First-principles data

Al2 Y1 (Fd-3m, #227), yttrium vacancy / r2SCAN meta-GGA / relaxation volume (96-site supercell): -5.6 Å³
Si(100)-(2×1) with the dangling bond of every dimer atom saturated by one H, surface Si atom (bonded to H and 2 Si, and to O of the adsorbate; 0.1 Å above the adsorbate-free surface's top heavy atom) beside reacted CO2 (inserted into a surface Si-Si bond), areal coverage of 0.85 per square nanometer / r²SCAN ΔSCF on r²SCAN+rVV10 geometries (remark: other products may be lower) / core-level Si 2p3/2 binding energy (from the vacuum level of the adsorbate-free surface, calibrated to one measured line): 105.13 eV / core-level Si 2p3/2 binding-energy shift (relative to the substrate's own line): 1.28 eV / initial-state part of the Si 2p3/2 shift (relative to the substrate's own line): 0.64 eV / final-state (screening) part of the Si 2p3/2 shift (relative to the substrate's own line): 0.64 eV
amorphous In-Ga-Zn oxide (In:Ga:Zn = 1:1:4), O atom (bonded to 1 Ga and 2 Zn; 3.25 Å from the defect) at an O vacancy (charge 0; the missing O was bonded to 1 In and 3 Zn; nearest metals Zn at 1.5 Å, Zn at 1.7 Å, In at 1.9 Å, Zn at 2.5 Å and Zn at 3.6 Å) / r2SCAN meta-GGA (remark: not checked against measurements; a learned potential made the glass; with the core hole its sign may differ) / initial-state O 1s binding-energy shift (relative to its element's mean in the defect-free film): -0.57 eV / initial-state O 1s binding-energy shift (relative to the same atom without the defect): -0.04 eV
cation-deficient rocksalt AlN with 6.25% Hf and 2.08% compensating vacancies on the cation sublattice, stress-free, Al44Hf3N48 SQS supercell, one configuration / r2SCAN meta-GGA (remark: the same calculation in r2SCAN+rVV10 missed its lab check) / energy relative to the wurtzite phase: 282.4 meV per formula unit
gas-phase dissociative ionization e⁻ + SiMe2(nBu) → SiMe2 + nBu⁺ (rearranged) + 2 e⁻ / B2GP-PLYP-D3(BJ)//ωB97X-D3(BJ) (remark: not checked against measurements) / thermochemical threshold energy at 0 K: 9.61 eV
molybdenum incorporated at one Si lattice site 0.4 Å beneath the TaSi2(10-12) surface (Si-terminated) / rev-vdW-DF2 (remark: this method missed its lab check on pure metals) / substitution energy (Mo taken from solid Mo, Si returned to solid Si): 2.24 eV / segregation energy (from the like site 4.2 Å deep, negative if this site is favored): 0.13 eV
clean Ru(0001) surface, tetrakis(ethylmethylamido)hafnium adsorbed on a full inhibitor layer of bis(dimethylamino)dimethylsilane (bound by SiMe2(NMe2)2 → SiC6H17N2* + ½ H2; 1.9 per nm²), less one molecule per cell,, lateral cell area: 1.57 nm² / transition-state theory on rev-vdW-DF2//r²SCAN+rVV10 (remark: not checked against measurements; with estimated vibrations) / Arrhenius activation energy of molecular desorption (250 °C): 1.06 eV / log10 of the rate constant of molecular desorption in s⁻¹ (150 °C): 7.7 / log10 of the rate constant of molecular desorption in s⁻¹ (250 °C): 10.2 / log10 of the rate constant of molecular desorption in s⁻¹ (350 °C): 11.8
free-standing ZrO2 slab (parent phase: tetragonal P42/nmc, orientation: (101), cation layers: 2), orientation given for a 3.6 × 3.6 × 5.2 Å bulk cell, uncapped film at its equilibrium in-plane lattice constants, areas referred to the as-cut film / PBEsol on r²SCAN+rVV10 geometries (remark: not checked against measurements) / energy of the crystal that it was cut from relative to the bulk monoclinic (P21/c) phase: 78.7 meV per cation
O vacancy near the amorphous HfO2/amorphous In3GaZn2O8 interface, 1.2 Å into the amorphous In3GaZn2O8 from interface 1, total charge +2, reaction: H in the O vacancy + H on a nearby anion → the vacancy + H2 / HSE06 hybrid DFT (remark: one path at one site in one model; the H2 is bound to the site; not checked against measurements) / forward barrier: 2.57 eV
F-covered Cu(110) at a coverage of 11.2 F atoms/nm², starting from the clean surface, removal of one surface atom as Cu(g), lateral cell area of 0.72 nm² / rev-vdW-DF2//r²SCAN+rVV10 (remark: not checked against measurements; a rebuilt layer, which a real surface needn't reach; an upper bound) / removal energy (at the easiest site found, with any ligands taken from the surface): 3.62 eV
O vacancy in a sandwich of amorphous HfO2 between TiN(001) electrodes, in a-HfO2, 9.2 Å from the outermost atomic plane of the electrode at interface 1, coordinated by 3 Hf, 8.6×10¹³ cm⁻² / HSE06 hybrid DFT (remark: one site in one model) / charge state at the electrode's Fermi level: 2 e / number of Bader electrons that the electrode gains from the defect: 1.08 / shortest distance across the vacancy, Hf-Hf: 3.29 Å
free-standing Hf0.5Zr0.5O2 slab (parent phase: tetragonal P42/nmc, orientation: (100), cation layers: 8), Miller indices referred to a 3.6 × 3.6 × 5.2 Å cell, alternating Hf and Zr planes, 3 H2O adsorbed per 37 Å² cell on each surface / PBEsol on r²SCAN+rVV10 geometries (remark: the same calculation in r2SCAN+rVV10 missed its lab check; it may have no barrier to the lower form; only metastable) / surface energy (mean of both faces, relative to the crystal and free H2O at 0 K): -0.3 J/m2